Calculated properties

crystal & space group & functional & bulk modulus [GPa] \\
\hline
KHC$_2$O & P1 & r²SCAN+rVV10 & 41 \\
CsLa$_3$Hf$_4$Sb$_2$Te$_2$O$_{24}$ & P$\bar{3}$ & r2SCAN & 89 \\
SnTa$_3$S$_6$ & P6$_3$/mcm & r2SCAN & 70 \\
Mg4Ti7N12 & C2 & r2SCAN & 197 \\
PdTiO3 & R-3 & r²SCAN+U & 185 \\
Tl3Sb3O11 & R-3 & r2SCAN & 123 \\
Pb$_2$O$_3$ & R$\bar{3}$ & r2SCAN & 35 \\
Cu$_3$ZnRuIr$_3$Te$_{16}$ & R$\bar{3}$ & r²SCAN+rVV10 & 83 \\
Pd$_2$SbTe$_2$ & P6$_3$/mmc & r2SCAN & 55 \\
Ba3PbBi4O12 & P1 & r2SCAN & 106 \\
Re$_9$Al$_8$Si$_{10}$ & I4mm & PBEsol & 225 \\
PbS$_2$ & I4/mcm & r²SCAN+rVV10 & 61 \\